Simulation summary

We ran r²SCAN+rVV10 on the band of the Si-H stretch of SiH bonded to three Si (one mode per cell) at the reacting site after the step AsH3(g) → AsH2* + H* (at an adatom and the nearest rest atom (bare Si and bare Si)) on clean Si(111) 2×2 adatom reconstruction (in-plane cell area of 1.5 nm²) (remark: not checked against measurements; the product may have lower forms) and found that its IIR per cell (E ⊥ surface) is 6.7 km/mol.
We ran r²SCAN+rVV10 on the band of the Ru-C stretch of CH bonded to two C and Ru (mixed with the skeletal bend at C bonded to three C and Ru; skeletal bend at CH bonded to two C and Ru; 5 modes per cell) at the reacting site after the step Ru(EtCp)2 → C14H17Ru* + H* (Ru(EtCp)2 dissociates at a C-H bond of an ethyl's CH3) on Ir(111) surface with a (2×2) overlayer of O in fcc hollows at 0.25 ML coverage (in-plane cell area of 1.0 nm²) (remark: the product may have lower forms) and found that its average bond length for the stretching mode is 2.180 angstrom, its longitudinal Cartesian force constant between the bonded atoms is 6.3 eV/Å² and its band composition (share of the assigned motion) is 44 %.
We ran r²SCAN+rVV10 on one molybdenum atom adsorbed on a 1T-phase PtSe2 monolayer (remark: this method missed its lab check on barriers; the adatom is metastable, as it's lower once it enters or rearranges the surface; it may sink or react before it hops; assumes that the spin changes freely along the path) and found that its Ed (hopping, easiest direction) is 0.631 eV.
We ran r²SCAN with half a core hole on a random O atom in amorphous oxide of In and Zn in the atomic ratio 1:2 (undefected) (remark: such values missed their lab check; a learned potential made the glass) and found that its site-to-site scatter of the normalized first moment of the O K-edge absorption spectrum (1σ, 56 sites) is 0.26 eV, its site-averaged O K-edge NEXAFS centroid for the 4 atoms with a first coordination shell of 2 In and 1 Zn (528–548 eV window, 1 eV broadening, calibrated to the experimental peak position of ZnO) is 538.26 eV, its site-averaged O K-edge NEXAFS centroid for the 17 atoms with a first coordination shell of 2 In and 2 Zn (528–548 eV window, 1 eV broadening, calibrated to the experimental peak position of ZnO) is 538.62 eV, its site-averaged O K-edge NEXAFS centroid for the 6 atoms with a first coordination shell of 3 In and 1 Zn (528–548 eV window, 1 eV broadening, calibrated to the experimental peak position of ZnO) is 538.52 eV, its site-averaged O K-edge NEXAFS centroid for the 19 atoms with a first coordination shell of 1 In and 3 Zn (528–548 eV window, 1 eV broadening, calibrated to the experimental peak position of ZnO) is 538.57 eV and its O K-edge XAS centroid (528–548 eV, 1 eV broadening, calibrated to the measured ZnO peak, averaged over the 3 O sites bonded to 4 Zn) is 538.80 eV.
When the reaction Ni(tmeda)(CH3)Cl* + H* → Ni(tmeda)Cl* + CH4* on Al-terminated NiAl(100) (tmeda: tetramethylethylenediamine) is calculated with harmonic transition-state theory on rev-vdW-DF2 (remark: this method missed its lab check on barriers), the log10 of the reverse rate coefficient in s⁻¹ per surface site at 300 °C, for unit coverages of the reacting species is -4.3.
We ran r2SCAN meta-GGA on ZrC in Fm-3m (in shear on (110) along [1-10], other stresses relaxed) (remark: past the first instability in r2SCAN) and found that its normal strain εn across the shear plane at γ = 14% is 2.2 %, its normal strain εn across the shear plane at γ = 17.5% is 3.4 %, its normal strain εn across the shear plane at γ = 21% is 4.8 %, its normal strain εn across the shear plane at γ = 24.5% is 6.5 %, its normal strain εn across the shear plane at γ = 28% is 8.3 % and its normal strain εn across the shear plane at γ = 31.5% is 10.3 %.
We ran r2SCAN meta-GGA on a Zn atom (bonded to 4 O; 3.97 Å from the defect) at an O vacancy holding one H (charge +1; as H on metal; the missing O was bonded to 4 Zn; nearest metals Zn at 1.9 Å, Zn at 1.9 Å, Zn at 2.1 Å, Zn at 2.6 Å and Zn at 3.2 Å) in amorphous In-Zn oxide (In:Zn = 1:5) (remark: not checked against measurements; a learned potential made the glass; without the cell's charged background, about 0.2 eV higher per unit of positive charge; with the core hole its sign may differ) and found that its Zn 1s binding energy shift in the initial-state approximation, relative to the Zn mean in the pristine film is 0.03 eV and its Zn 1s BE shift (initial state only, same atom, defective minus pristine) is 0.05 eV.
When near-interface Zn_Al in an a-Al2O3/a-InGaZn4O7 stack (5-coordinated site (all O) in amorphous Al2O3, 1.9 Å away from interface 2) is calculated with HISS (remark: one site in one model; shallow levels aren't counted), the preferred charge state for a Fermi level at the valence band top of amorphous InGaZn4O7 is 1 e and the stable charge q with the Fermi energy at the amorphous InGaZn4O7 conduction-band edge is -1 e.
We ran DD-PBE0 on HSE06 geometries on a lutetium dopant on a hafnium site (LuHf) in o-hafnia in Pca2_1, No. 29 (charge 0, spin 1/2, about C1 symmetry, nucleus: O with 2 Hf at 2.03 to 2.14 Å and 1 Lu at 2.43 Å, 2.34 Å from the atom with the most spin) (remark: a lower, rearranged state exists; the defect's images may have set the spin's place; the electron may be partly the host's own) and found that its a_iso(¹⁷O) is -39.7 MHz, its ¹⁷O anisotropic hfi parameter (A∥ − a)/2 is -66.9 MHz, its ¹⁷O quadrupole coupling constant is -7.10 MHz and its site spin magnetisation (Voronoi-cell integration) is 0.419 electrons.
We ran rev-vdW-DF2 on CH3OH(ad) → CH2OH(ad) + H(ad) on Cp/Ru(0001) (Cp precoverage 1.9 × 10¹⁴ cm⁻²) (in-plane cell area 1.59 nm²) (remark: not checked against measurements) and found that its ΔE_rxn (species adsorbed separately) is -0.21 eV.
When Ge on Sn's site beside a vacancy of S in free-standing monolayer 1T-SnS2 is calculated with dielectric-dependent range-separated hybrid r²SCAN (remark: a charge is only barely stable; such values missed their lab check), the transition level ε(-/2-) measured from the VBM is 3.47 eV, the transition level ε(-/2-) measured down from the CBM is 0.11 eV and the (-1/-2) transition level referenced to vacuum is -4.55 eV.
When a Si dangling bond (backed by three O) with added OH (charge 0; 4.5 Å into the amorphous SiO2 from the interface; nearest its centre are O at 0.5 Å, H at 1.0 Å and Si at 1.3 Å) in a stack of SiO2/Si(110) interface is calculated with PBEsol on HSE06 geometries (remark: atoms' shifts narrowly missed their lab check; one small model of the interface), the initial-state contribution to the defect-induced O 1s binding-energy shift of an atom 4.2 Å from the defect's center is -0.07 eV.
When 3C-SiC (F-43m) with Se on 6.25% of the C sites (3.0×10²¹ cm⁻³) (periodic array of neutral dopants, at the undoped r2SCAN lattice, no spin-orbit coupling) is calculated with HSE06 on r²SCAN geometries (remark: this method missed its lab check), the calculated Eg(doped) − Eg(undoped), taken between host-like band edges is -0.313 eV.
When chlorine trapped by the titanium vacancy in RuTi in Pm-3m, No. 221 (Cl coordinated by 8 Ru and 5 Ti, vacancy formation energy included, Cl referenced to Cl2 gas and removed Ti to elemental Ti) is calculated with r²SCAN+rVV10 on rescaled r²SCAN geometries (remark: not checked against measurements), the dissolution energy neglecting zero-point vibrations is 4.58 eV and the impurity solution energy after r2SCAN zero-point correction is 4.59 eV.
When an O atom (neighbours Ga at 1.81 Å (which has 4 O), Ga at 1.89 Å (5 O), Ga at 1.96 Å (5 O); 2.74 Å from the defect) at an O vacancy holding one H (charge +1; as H on metal; the missing O was bonded to 3 Ga; nearest metals Ga at 1.9 Å, Ga at 2.0 Å, Ga at 2.1 Å, Ga at 3.0 Å and Ga at 3.5 Å) in amorphous Ga-Zn oxide (Ga:Zn = 5:1) is calculated with HSE06 ΔSCF on r²SCAN geometries (remark: not checked against measurements; a learned potential made the glass; without the cell's charged background, about 0.2 eV higher per unit of positive charge), the oxygen 1s core-level binding energy minus its mean value in the film without defects is -0.28 eV.
When a pair made of a phosphorus dopant on a nitrogen site and a manganese dopant on a gallium site (PN–MnGa) in GaN (gallium nitride) (charge 0, spin 2, about C3v symmetry, nucleus: N with 4 Ga at 1.98 to 2.01 Å, 2.65 Å from the atom with the most spin) is calculated with HSE06 hybrid DFT, the ¹⁴N Fermi contact hyperfine constant is 1.09 MHz, the ¹⁴N anisotropic hyperfine constant b (A∥ = a + 2b) is 0.22 MHz, the ¹⁴N NQCC is 0.48 MHz, the asymmetry parameter of the electric-field-gradient (EFG) tensor is 0.00, the site spin magnetisation (Voronoi-cell integration) is 0.011 electrons and the local s-channel spin population (PAW-sphere projection) is 0.001 electrons.
When non-polar orthorhombic (Pbcn) HfO2 with N on 1.56% of the anion sites and F on 1.56% of the anion sites (σ = 0, Hf32O62NF supercell) is calculated with r²SCAN+rVV10, the V per cation is 36.50 Å3.
When Ba on Zr's site in monoclinic ZrO2 in P21/c (net spin 1 μB at charge -1 and 0 μB at charge -2) is calculated with DD-r²SCAN (remark: one charge is never the lowest (negative U); such values missed their lab check), the emission bandwidth at 0 K for electron capture by a center of charge -1 is 0.60 eV.
When the reaction Co(Me-amd)2(g) → Co(s) + 2 C2H4(g) + 4 HCN(g) + 3 H2(g) (Me-amd: N,N'-dimethylacetamidinate) is calculated with ωB97M-V with measured sublimation enthalpies (remark: this method missed its lab check), the reaction enthalpy ΔH at T = 298 K is 5.44 eV.
When helium trapped by the tungsten vacancy in WSi2 (tungsten disilicide) in I4/mmm, No. 139 (He coordination: 10 Si + 4 W) is calculated with RPBE on rescaled r²SCAN geometries (remark: not checked against measurements), the ZPE-uncorrected E_bind(He_i–vacancy) with attraction taken as positive is 4.21 eV and the vacancy trap binding energy for the helium interstitial (attraction positive, r2SCAN ZPVE included) is 4.25 eV.
We ran RPBE//r²SCAN+rVV10 on the reaction GaCl(g) + NH2* → NH(GaHCl)* (insertion in a surface bond) at a surface In atom on otherwise hydrogen-covered InN(0001) surface (three-quarters of the surface atoms H-terminated, an adjacent In among them, A = 1.30 nm² per cell) (remark: not checked against measurements; other bonds change too; the surface rearranged as it relaxed) and found that its reaction barrier referenced to the starting point of the path is 2.82 eV, its apparent barrier referenced to separated reactants is 1.81 eV and its Ea,rev is 1.93 eV.
When a pair made of a tungsten dopant on a hafnium site and a magnesium dopant on a hafnium site (WHf–MgHf) in HfZrO4 (HZO) in Pc, No. 7 (chemically ordered alloy, most stable configuration at every charge state) is calculated with r2SCAN meta-GGA (remark: the supercell may bias an open shell's anisotropy; not checked against measurements), the lowest principal value of the defect elastic dipole, q = -2, Fermi energy at the valence-band maximum (expansion positive) is -4.6 eV, the intermediate principal value of the elastic dipole tensor (positive = expansive) for charge state -2, Fermi level at the VBM is 1.5 eV and the P_max(q = -2, EF = E_VBM), largest eigenvalue of the elastic dipole tensor (positive = expansion) is 2.7 eV.
We ran HSE06 hybrid DFT on an O vacancy near an interface of the Al2O3/SiO2/Si(001) stack (2.2 Å into amorphous SiO2 from interface 3 (second SiO2/Al2O3 interface), site bonded to 1 Al and 1 Si) (remark: one site in one model; one charge is only metastable; this method missed its lab check; includes rebonding) and found that its vertical charge transition level above the Si VBM (charge +1 → 0) is 0.77 eV, its reorganization energy in the final charge state, q = +1 → 0 is 2.09 eV and its mass-weighted displacement ΔQ between charge states +1 and 0 is 8.0 amu^½ Å.
When gaseous TiCl3(OCH2CF3) (name: trichloro(2,2,2-trifluoroethoxo)titanium) is calculated with binary-encounter-Bethe (BEB) theory on G0W0 levels//ωB97X-D3(BJ) (remark: not checked against measurements), the total electron-impact ionization cross section Q_ion(100 eV) is 21.6 Å², the total electron-impact ionization cross section Q_ion(200 eV) is 18.0 Å², the total electron-impact ionization cross section Q_ion(500 eV) is 11.0 Å² and the total electron-impact ionization cross section Q_ion(1000 eV) is 6.79 Å².